Simulation summary

[optPBE-vdW] tetragonal CaLaYAg in P4mm, #99 (remark: doubtful): mean magnitude of the group velocity on the Fermi surface = 2.306 10⁵ m/s
[rMS-RPBEl] monoclinic ordered HgGa0.5Al0.5 in C2/m, #12 (remark: doubtful): mean magnitude of the group velocity on the Fermi surface = 11.60 10⁵ m/s
[MS2] tetragonal HfAu in P4/nmm, #129, lattice parameters set to TaAu values (remark: doubtful): mean magnitude of the group velocity on the Fermi surface = 4.025 10⁵ m/s
[r2SCAN+rVV10] BaRuTe in P-6m2 (remark: doubtful): mean magnitude of the group velocity on the Fermi surface = 3.015 10⁵ m/s
[optB88-vdW] RuAl3 in P-3m1 (remark: doubtful): mean magnitude of the group velocity on the Fermi surface = 5.593 10⁵ m/s
[DFT-LDA] FePdPt2 in P4/mmm (remark: doubtful): mean magnitude of the group velocity on the Fermi surface = 2.565 10⁵ m/s, spin polarization near E_F = -47.80 %
[MS2] tetragonal CaTiPd2 in P4/mmm, #123 (remark: doubtful): mean magnitude of the group velocity on the Fermi surface = 3.446 10⁵ m/s
[GGA-PBEsol] cubic ordered Zn0.75Cd0.25 in Pm-3m, #221 (remark: doubtful): mean magnitude of the group velocity on the Fermi surface = 13.05 10⁵ m/s
[optB86b-vdW] tetragonal ScNb2Si in P4/mmm, #123 (remark: doubtful): mean magnitude of the group velocity on the Fermi surface = 2.971 10⁵ m/s
[HSE06 hybrid DFT] SrGa2Bi in P4/mmm (remark: doubtful): mean magnitude of the group velocity on the Fermi surface = 6.211 10⁵ m/s
[HSE06 hybrid DFT] tetragonal Au2AgAl in P4/mmm, #123 (remark: doubtful): mean magnitude of the group velocity on the Fermi surface = 11.74 10⁵ m/s
[DFT-LDA] cubic SrZn2In in F-43m, #216, lattice parameters set to SrMg2In values (remark: doubtful): mean magnitude of the group velocity on the Fermi surface = 8.431 10⁵ m/s